An O atom (bonded to 1 Ga and 3 Zn; 3.59 Å from the defect) at interstitial H (charge -1; as H on metal; nearest metals Ga at 1.6 Å, Zn at 2.0 Å, Ga at 2.7 Å, Ga at 2.8 Å and Zn at 3.0 Å) in amorphous InGaZnO4 (cooled at 3 K/ps) was studied in r²SCAN (remark: not checked against measurements; a learned potential made the glass; usually not the lowest form at this charge; without the cell's charged background, about 0.2 eV higher per unit of positive charge; with the core hole its sign may differ), where its initial-state O 1s core-level binding energy shift relative to the O average in the defect-free film equals 0.38 eV and its defect-induced initial-state shift in the O 1s binding energy of the same atom equals 0.08 eV.